First-principles data

- MoNbW5 (Fmm2, no. 42), +2% (010) biaxial strain: r2SCAN volume 16.5 Å³ per atom
- Ta2Nb9 (C2/m), +1.5% uniaxial strain along [001]: PET-OMAD-S (machine-learned potential) volume 17.6 Å³ per atom
- NbMoCr3C2 (Cm), +2% uniaxial strain along [001]: MGGAC calculated band gap 0.00 eV
- RuGaH6 (R-3): PBEsol net moment 0.11 μB per atom